| formula | system | method | remark | exit angle of the transmitted H (from the normal) [degrees] | scattering angle of the transmitted H (from its incident direction) [degrees] |
|---|---|---|---|---|---|
| bare Si(100), with buckled dimers (p(2×2)) | one impact of a neutral 5 eV H atom, incident along the normal, on a line that passes 1.79 Å from Si at the top and 0.84 Å from Si 1.4 Å below the top, slab at 0 K | r2SCAN molecular dynamics | not checked against measurements; the slab is thin for this impact; one trajectory, not a mean | 21 | 21 |